Computed values

## the reaction Si3H8* → SiH3SiH2* + SiH3* on Si-terminated NbSi2(10-12) precovered with 16.9 Nb per nm², 1.53 nm² cell
optB88-vdW//rev-vdW-DF2 results
remark: the same calculation in rev-vdW-DF2 missed its lab check on clean surfaces' barriers; the surface itself rearranges; the layer rearranges into a lower form than its reference; the layer is metastable; only an estimate, as no saddle converged; a reactant or product has no intact minimum
apparent activation energy relative to the gas-phase reactant: -2.38 eV

## low-density non-crystalline InGaZnO₄ (mass density 4.75 g/cm³), O atom (neighbours Ga at 1.83 Å (which has 4 O), Zn at 2.00 Å (4 O), In at 2.06 Å (5 O)), non-defective cell, melt-quench realization 7, spectrum broadened by 1 eV, photon energies calibrated using the experimental ZnO peak
LAK with a full core hole on r2SCAN geometries results
remark: not checked against measurements; a learned potential made the glass
oxygen K-shell absorption cross-section σ at the spectrum's only peak: 1.17 Mb

## 2H-MoS₂, C_S–Re_Mo center, 2H polytype, at the measured lattice, charge +1, Cs symmetry, local vibrational mode: the 3rd highest of 3
r²SCAN results
mode frequency (harmonic): 605 cm⁻¹
harmonic LVM frequency (defect carbon as ¹³C instead of ¹²C): 585 cm⁻¹

## zinc blende GaN co-doped with 8.33% Li and 16.7% Zr on the cation sites, fully relaxed, single Ga₃₆Zr₈Li₄N₄₈ SQS
r2SCAN+rVV10 results
volume per cation site: 24.02 Å³